hybrid DFT (HSE06) gives a germanium dopant on an oxygen site (Ge(O)) (site 3 of 4) in NbVO5 (#62) (1 out of 20) (remark: doubtful: differences from other cells or methods may come from unequal k-meshes, smearings or other settings) a max. atomic spin moment m_s of 1.514 μ_B.

SOGGA predicts that a cadmium dopant on a copper site (Cd(Cu)) (next to 3 Ag, 3 Co and 6 Cu) in CoAg2Cu (#156) (with 8.33% cadmium) has a max. atomic spin moment m_s of 1.811 μ_B.

DFT-PBEsol predicts that Rb2VMnF6 (Fm-3m) has a max. atomic spin moment m_s of 4.365 μ_B.

DFT-PBEsol gives a neutral interstitial copper atom (Cu(i)) in calcium diselenite (CaSe2O5) (#15) (32 atoms per supercell) (remark: doubtful: differences from other cells or methods may come from unequal k-meshes, smearings or other settings) a max. atomic spin moment m_s of 0.177 μ_B.